Calculations on tetragonal NiPtCo2Fe6 [P4mm] with r2SCAN yield a DOS within ~0.2 eV of E_F of 0.491 states/eV per atom, an electron spin polarization in an energy window around E_F of -51.87 % and a maximum local spin moment of 3.292 μB.
Calculations on trigonal Al2In2STe3 [P3m1] (+1% equibiaxial strain in (0001)) with HSE06+D3 yield a volume of 32.0 Å³ per atom.
Calculations on tetragonal AlInZrHf [P4mm] with PET-OMAD-S (machine-learned potential) yield a G_H of 56.42 GPa, a Hill-averaged Young's modulus of 143.8 GPa, a single-crystal elastic constant C11 of 173.0 GPa, a single-crystal elastic constant C12 of 72.28 GPa, a single-crystal elastic constant C13 of 75.64 GPa and a single-crystal elastic constant C33 of 162.3 GPa.
With PBEsol+D3, we obtain for Rb2CaMgSb2 [P-4m2] (-1% uniaxial strain along [001]) (remark: doubtful) a harmonic average of the effective mass of holes over crystal directions of 0.843 m₀.
With rVV10, we obtain for CO2 [Pbcn] (-0.75% biaxial strain in the (100) plane) (remark: doubtful) a harmonic average of the effective mass of holes over crystal directions of 2.981 m₀.
Calculations on tetragonal Ni2HfSi2 [I4/mmm] (-1% [110] uniaxial strain) with PET-OMAD-S (machine-learned potential) yield a volume of 13.2 Å³ per atom.
With PBEsol, we obtain for LuNiZn4 [F-43m] a formation enthalpy of -0.20 eV atom⁻¹.
Calculations on Sr2Ge3O8 [C2/m] with PBEsol yield an electron effective mass of 0.36 m₀.
With r²SCAN-L, we obtain for orthorhombic Al2Ti [Cmmm] (under 3 GPa) a DOS within ~0.2 eV of E_F of 0.421 states/eV per atom.
Calculations on tetragonal Hg3Mg2Te5 [I-4m2] with WC yield a formation enthalpy of -0.41 eV atom⁻¹.
With PBEsol+SOC, we obtain for trigonal MnAs2O6 [P-31m] (parallel magnetic moments) a magnetic moment per atom of 0.56 Bohr magnetons per atom.
Calculations on orthorhombic MnCuSrGe2 [F222] (chemically ordered, F222) with PBEsol (remark: not the ground state) yield a density of 6.358 g/cm³, a mean distance to the closest neighbouring atom of 2.583 Å, a unit-cell edge length a of 5.901 Å, a b of 10.48 Å and a unit cell dimension c of 17.80 Å.